Computed values

Hf2TiVO8 [No. 21] | r²SCAN (remark: doubtful: it includes the strain energy of another functional's geometry) | energy of mixing from Ti3VO8 and Hf3VO8 in the C222 structure: 11.69 meV/atom